Crystal	Space group	Case	Method	WF [eV]
As1 Sr2	I4/mmm, No. 139	(100) surface, 11.9 Å slab	PBEsol+D3(BJ)	2.54
Mo1 Ti1	Pmmn, No. 59	(100) surface, 11.1 Å slab	DFT-HSE06	4.50
Ca1 Ge1 Ni1	P4/nmm, No. 129	(100) surface, 8.3 Å slab	HISS	3.31
C1 N3 Nb2 Zr2	R3m, No. 160	(11-20) surface, 7.9 Å slab	DFT-PBEsol	3.27